DFT results

With PBE+D3(BJ), we obtain for SbNbH8 [Cmmm] a formation energy of 0.36 eV/atom.
With MACE-MPA-0 (machine-learned potential), we obtain for RuCoPtSi6 [Cmcm] a formation energy of -0.41 eV/atom.
With DFT-PBE, we obtain for monoclinic C12Fe5Sm2Y6 [No. 12] a volume of 14.5 Å³/atom.
With TPSS, we obtain for trigonal MoS3SeW [No. 156] (remark: doubtful: it includes the strain energy of another functional's geometry) a formation energy of -0.76 eV/atom.
Calculations on rhombohedral ordered Mg3P1.5As0.5 [No. 166] with PET-OMAD-S (machine-learned potential) yield a formation energy of -0.46 eV/atom.
In experiments on Ru (P63/mmc), the shear modulus is 176 GPa and the Young's modulus is 414 GPa (annealed). With DFT-PBE, we obtain for face-centered cubic Ru a density of states within about 0.2 eV of the Fermi level of 1.102 states/eV per atom, a mean Fermi velocity of 6.739 10⁵ m/s, a shear modulus (Hill average) of 182.9 GPa, a Young's modulus (Hill average) of 458.3 GPa, an elastic constant C11 of 470.4 GPa and an elastic constant C12 of 228.4 GPa.
With PET-MAD-S 1.6 (machine-learned potential), we obtain for TiNbCSi [R3m] a volume of 13.5 Å³/atom.
Calculations on Heusler GeLiPd2 [No. 225] with PBE+rVV10L (remark: without LO-TO splitting) yield a highest zone-center phonon of 391 cm-1.
Calculations on hexagonal HfScSi [No. 194] with WC yield a volume of 18.1 Å³/atom.
With DFT-r2SCAN, we obtain for NiHf2 [Fm-3m] a density of states within about 0.2 eV of the Fermi level of 1.477 states/eV per atom.
Calculations on tetragonal LaRbS6Zr2 [No. 123] with SevenNet-l3i5 (machine-learned potential) yield a lowest optical phonon at the zone centre (negative if imaginary) of -93.84 cm⁻¹.
With PET-MAD-S 1.6 (machine-learned potential), we obtain for trigonal AsBGaP [No. 156] a formation energy of -0.06 eV/atom.
Calculations on cubic CdF3Rb [No. 221] with GW (G₀W₀@PBE) yield a calculated band gap of 6.06 eV.
With CHGNet 0.3.0 (machine-learned potential), we obtain for orthorhombic O3VY [No. 74] a shear modulus (Hill average) of 31.54 GPa, a Young's modulus (Hill average) of 88.18 GPa, a Poisson's ratio (Hill average) of 0.398, a longitudinal speed of sound in a polycrystal of 5.947 km/s, a transverse speed of sound in a polycrystal of 2.451 km/s and an elastic Debye temperature of 361.9 K.
With DFT (LDA), we obtain for rhombohedral Cl4Cs6O [No. 167] (with the lattice vectors of Cs6OBr4) an electron effective mass of 0.37 m_e.
With DFT-PBEsol, we obtain for rhombohedral ordered In0.5Ga0.5Te [No. 166] a formation energy of -0.25 eV/atom.
With DFT-PBE, we obtain for rhombohedral N7Nb2Ta2Zr3 [No. 160] a density of 9.618 g/cm³, a mean distance to the nearest neighbour of 2.229 Å, a lattice constant a of 3.184 Å, a lattice constant c of 54.25 Å and a mean distance from the Zr site to its 6 nearest neighbours of 2.278 Å.
With PBE0, we obtain for rhombohedral AlLa2O6Sc [No. 148] (under biaxial strain of +1.6% in the (0001) plane) a calculated smallest direct gap of 6.761 eV.
Calculations on La2FeAlO6 [Pmmm] with r²SCAN+rVV10 yield a magnetic moment of 0.45 μB/atom.
With SCAN, we obtain for rock salt NZr a density of states within about 0.2 eV of the Fermi level of 0.322 states/eV per atom and a mean Fermi velocity of 10.45 10⁵ m/s.
Calculations on tetragonal AlBN2 [No. 115] (under biaxial strain of -2% in the (100) plane) with GW (G₀W₀@PBE) yield a calculated smallest direct gap of 4.253 eV.
Calculations on orthorhombic Cd6S3SeTe2 [No. 25] with HSE06@PBE yield a calculated smallest direct gap of 1.304 eV.
Calculations on orthorhombic ordered InTe0.5S0.5 [No. 40] (at a pressure of 2 GPa) with CHGNet 0.3.0 (machine-learned potential) yield a volume of 27.4 Å³/atom.
With revPBE, we obtain for trigonal HfN2V [No. 164] a magnetic moment of 0.33 μB/atom.